## Hf1 Pt2 S8 Sn1 [No. 12]
r2SCAN results
lattice parameter a: 12.34 Å
b lattice parameter: 7.029 Å
c-axis length: 7.248 Å
D<sub>calc</sub>: 6.010 g/cm3
mean distance to the closest neighbouring atom: 2.431 Å

## Co5 Ir1 [No. 189]
PBEsol results
lattice parameter a: 4.343 Å
c-axis length: 4.053 Å
D<sub>calc</sub>: 12.21 g/cm3
mean distance to the closest neighbouring atom: 2.482 Å

## Cd7 Se1 Te7 Zn1 [No. 160], biaxial ε<sub>∥</sub> = -1%, (0001) plane
r2SCAN results
lattice parameter a: 4.513 Å
c-axis length: 90.27 Å
D<sub>calc</sub>: 5.707 g/cm3
mean distance to the closest neighbouring atom: 2.758 Å
shortest center-to-vertex distance in the Zn coordination polyhedron: 2.648 Å
longest center-to-vertex distance in the Zn coordination polyhedron: 2.721 Å

## IrCr2SbO8 [Cmmm], +0.75% uniaxial strain along [001]
r2SCAN results
remark: doubtful
lattice parameter a: 6.356 Å
b lattice parameter: 6.436 Å
c-axis length: 6.187 Å
D<sub>calc</sub>: 7.165 g/cm3
mean distance to the closest neighbouring atom: 1.955 Å
shortest center-to-vertex distance in the Cr coordination polyhedron: 1.954 Å